{"compound": "wurtzite GaN", "space_group": "P63mc", "system": "K on Ga's site, charge 0, spin 1, about Cs symmetry, nucleus: N with 4 Ga at 1.93 to 1.96 Å, 2.83 Å from the atom with the most spin, mean of 2 alike", "method": "HSE06 hybrid DFT", "isotropic ¹⁴N hyperfine coupling a [MHz]": 2.80, "axial ¹⁴N hyperfine coupling b (A∥ = a + 2b) [MHz]": 1.32, "quadrupole coupling eQVzz/h of ¹⁴N [MHz]": -0.17, "field-gradient asymmetry η": 0.74, "net spin on the atom (in its Voronoi cell) [electrons]": 0.046, "net s spin on the atom (in its PAW sphere) [electrons]": 0.003}
{"compound": "iridium (100) surface, bare before adsorption, with 3.4 × 10¹⁴ F atoms/cm² adsorbed", "system": "reaction 1/2 F2(g) → F(surface), surface unit cell of 1.18 nm²", "method": "rev-vdW-DF2//r2SCAN+rVV10", "remark": "r2SCAN+rVV10 missed its lab check", "mean reaction energy (from zero up to this coverage) [eV]": -2.76, "mean reaction energy (from 0.9 per nm² up to this coverage) [eV]": -2.78}